Calculated properties

DFT-r2SCAN predicts that a Ga atom (bonded to 5 O; 3.94 Å from the defect) at an O vacancy holding one H (charge +1; as H on metal; the missing O was bonded to 1 Ga and 2 Zn; nearest metals Ga at 1.7 Å, Zn at 2.2 Å, Zn at 2.3 Å, Ga at 3.2 Å and Ga at 3.4 Å) in a-InGaZnO₄ (remark: not checked against measurements; a learned potential made the glass; without the cell's charged background, about 0.2 eV higher per unit of positive charge; with the core hole its sign may differ) has a Ga 1s binding energy shift in the initial-state approximation, relative to the Ga mean in the pristine film of 0.17 eV and a Ga 1s binding energy shift in the initial-state approximation, relative to the same atom without the defect of -0.02 eV. DFT-r2SCAN gives a Ga atom (bonded to 6 O; to 5 O without the defect; 3.89 Å from the defect) at an O vacancy holding one H (charge -1; as H on metal; the missing O was bonded to 3 Ga; nearest metals Ga at 1.7 Å, Ga at 1.9 Å, Ga at 2.3 Å, Ga at 3.4 Å and Ga at 3.6 Å) in a-Ga₂O₃ (remark: not checked against measurements; a learned potential made the glass; metals trap two of the electrons, and in HSE06 such forms are almost never as stable as charge +1; without the cell's charged background, about 0.2 eV higher per unit of positive charge; with the core hole its sign may differ) a Ga 1s binding energy shift in the initial-state approximation, relative to the Ga mean in the pristine film of -0.41 eV and a Ga 1s binding energy shift in the initial-state approximation, relative to the same atom without the defect of -0.29 eV.